DFT results

Formula; Symmetry; System; Theory; Remark; Result; observed
HfV₂Ga₄; I4/mmm, No. 139; neutral vanadium-on-Hf antisite, supercell size: 28 atoms; r2SCAN+D3(BJ)-ATM; -; "average DOS within approximately ±0.4 eV of the Fermi level 0.455 states/eV per atom; spin polarization P close to the Fermi level 7.85 %; M_tot per cell 1.657 μB; maximum site-projected spin moment 2.308 μB"; -
Cr3Ru; P4/mmm; (110) surface, 8.0 Å film; r2SCAN; doubtful; work function φ 4.7 eV; -
MnCoGe; P6₃/mmc, No. 194; W_Ge, 1 out of 12; HSE06; doubtful: it includes the strain energy of another functional's geometry; substitution energy 3.7 eV; -
Sb₂AsSe₂; C2/m, No. 12; atomically thin sheet, 1 layer thick; HSE12s+SOC; -; electron affinity (EA) 3.5 eV; -
HfIrAl₂; Cmcm, No. 63; Ni_Ir, 1 out of 8; MACE-MPA-0 (machine-learned potential); -; substitution energy 0.6 eV; -
NbPt₃Al₂; P4/mmm, No. 123; -; PBEsol; -; "average DOS within approximately ±0.2 eV of the Fermi level 0.491 states/eV per atom; Hill-averaged shear modulus GH 80.06 GPa; E_Hill 214.4 GPa; elastic stiffness constant C11 339.0 GPa; elastic stiffness constant C12 122.9 GPa; elastic stiffness constant C13 194.8 GPa"; -
Co₄Ni₃Pd; P6̄m2, No. 187; -; PBEsol; -; "average DOS within approximately ±0.4 eV of the Fermi level 1.118 states/eV per atom; spin polarization P close to the Fermi level -69.14 %; maximum site-projected spin moment 1.702 μB; orbital magnetic moment of the most magnetic element 0.067 μB; excess enthalpy over a mechanical mixture of P6̄m2 CoNi and P6̄m2 CoPd 13.57 meV/atom"; -
Ba₂IrO₄; I4/mmm, No. 139; Se_O (next to 1 Ir), 1 out of 20; HSE06; -; substitution energy 2.6 eV; -
Cu₂MnSiS₄; I4̄2m, No. 121; Vac_Si×, supercell size: 32 atoms; BEEF-vdW; -; "M_tot per cell 16 μB; maximum site-projected spin moment 4.183 μB"; -
Hf₃ZrC₂N₂; R3m, No. 160; -; LDA; -; average DOS within approximately ±0.4 eV of the Fermi level 0.235 states/eV per atom; -
phi-AgIn2; I4/mcm; -; r2SCAN+D3(BJ)+SOC; -; average DOS within approximately ±0.4 eV of the Fermi level 0.356 states/eV per atom; -
CdZn₃S₃Se; Cm, No. 8; -; HSE06; -; ΔEf -0.9 eV/atom; -
chalcopyrite silver aluminum sulfide; I4̄2d, No. 122; Bi_Ag, 1 out of 8; HSE06; -; "calculated widest gap in the density of states around EF 1.338 eV; calculated energy separation between the highest filled and lowest empty states 1.181 eV"; undoped AgAlS2 (chalcopyrite, I-42d): band gap 3.13 eV
Ca₃WN₃; P6₃/m, No. 176; P_N, 1 out of 12; MS-B86bl; -; average DOS within approximately ±0.4 eV of the Fermi level 0.380 states/eV per atom; -
TaPd; P4/nmm, No. 129; -; rev-vdW-DF2; -; average DOS within approximately ±0.4 eV of the Fermi level 0.605 states/eV per atom; -
Al₂BP₃; -; slab cut parallel to the (100) plane, slab thickness of about 7 Å, surface indexed in the ordered cell; HSE06; -; calculated energy gap 1.6 eV; -
Ca₂Mg₂Cu; R3̄m, No. 166; -; HSE06; -; calculated energy gap 0.0 eV; -
Rb₆HgS₄; P6₃mc, No. 186; Br_S (8-fold site), 1 out of 16; DD-RSH-CAM; doubtful; M_tot per cell 1 μB; -
Au₃Cu; Pm3̄m, No. 221; Sc_Au, 1 out of 24; PBEsol; -; substitution energy -1.9 eV; -
cubic Laves phase TaCr₂; -; Bi_Ta, 1 out of 8; LDA; doubtful: it includes the strain energy of another functional's geometry; substitution energy 2.5 eV; -
D019 Ti₃Sn; -; (101̄1) surface plane, slab thickness = 6.9 Å; SevenNet-l3i5 (machine-learned potential); -; surface energy σ 1.4 J m⁻²; -
Sr₂MnPt₇P₃; F222, No. 22; Sb_P (4-fold site), 1 out of 6; r2SCAN; -; substitution energy 1.3 eV; -
NaRuPb₂O₆; P2₁/c, No. 14; (001) surface plane, slab thickness = 4.0 Å; SevenNet-l3i5 (machine-learned potential); -; surface energy σ 0.5 J m⁻²; -
Ba₄SrPbCa₂Se₆S₂; P1, No. 1; -; MS1; doubtful: it includes the strain energy of another functional's geometry; excess enthalpy over a mechanical mixture of P1 Ba₂SrCaSe₃S and P1 Ba₂PbCaSe₃S 0.613 meV/atom; -